Calculated properties

crystal, symmetry, system, method, remark, result
rubidium tetrachloroplatinate, No. 123, -, HSEsol, -, calculated widest gap near the Fermi level 3.512 eV; calculated gap between filled and empty levels 3.512 eV
Ga2AlAs3, P2, "Si substituting for As (next to 2 Al and 2 Ga), 1 in 12", GGA-PBE, -, calculated widest gap near the Fermi level 0.547 eV; calculated gap between filled and empty levels 0.000 eV
ordered AlP0.75As0.25, No. 115, "germanium at the aluminum position (GeAl) (next to 2 As and 2 P), biaxial ε_∥ = +1.5% on (001), 25% Ge", LAK, -, calculated widest gap near the Fermi level 1.548 eV; calculated gap between filled and empty levels 0.000 eV
Cs2InTlH6, No. 225, "cadmium at the thallium position (CdTl), site fraction 1/4", MS2, -, calculated widest gap near the Fermi level 0.702 eV; calculated gap between filled and empty levels 0.000 eV
HfZrTi2O8, No. 25, "nitrogen at the oxygen position (NO) (site 4 of 8), site fraction 1/16", PBE0, doubtful, calculated widest gap near the Fermi level 2.878 eV
Ge2Si, No. 2, -, HSE06@PBE, -, calculated widest gap near the Fermi level 0.889 eV; calculated gap between filled and empty levels 0.889 eV
Ga2Al4PAs5, No. 156, -, r2SCAN meta-GGA, -, calculated widest gap near the Fermi level 1.588 eV; calculated gap between filled and empty levels 1.588 eV
Bi2VAsO8, No. 5, "cadmium at the bismuth position (Cd_Bi) (site 2 of 2), site fraction 1/4", GGA-PBE, -, calculated widest gap near the Fermi level 2.333 eV; calculated gap between filled and empty levels 0.000 eV